| Compound | Symmetry | Theory | Depth of absorption at 30.4 nm by TDDFT [nm] | Depth of absorption at 58.4 nm by TDDFT [nm] | Reflectance at 30.4 nm by TDDFT [%] | Reflectance at 58.4 nm by TDDFT [%] |
|---|---|---|---|---|---|---|
| cubic AlRh₄Mg₃ | No. 229 | DFT-r2SCAN | 23.0 | 8.9 | 0.58 | 9.3 |
| cubic FeCo₂Si | No. 225 | DFT-r2SCAN | 16.6 | 8.1 | 0.93 | 19.5 |
| orthorhombic Ir₃RuO₈ | No. 71 | DFT-r2SCAN | 11.4 | 6.4 | 2.24 | 13.0 |
| orthorhombic FeCu₂GeSe₄ | No. 31 | DFT-r2SCAN | 55.4 | 19.7 | 0.21 | 5.9 |
| tetragonal Pt₅TiP | No. 123 | DFT-r2SCAN | 8.9 | 5.3 | 2.67 | 20.5 |
| orthorhombic AuCa₂N | No. 63 | DFT-r2SCAN | 13.9 | 17.0 | 2.26 | 1.8 |
| Mn2Fe5Al | I4/mmm | DFT-r2SCAN | 27.0 | 10.4 | 0.39 | 9.3 |
| YCuW2O8 | P2/c | DFT-r2SCAN | 14.5 | 9.0 | 1.35 | 7.02 |